Simulation summary

rhombohedral TlBiTe<sub>2</sub> in R-3m, rhombohedral
functional: rev-vdW-DF2
heat of formation: -0.29 eV atom⁻¹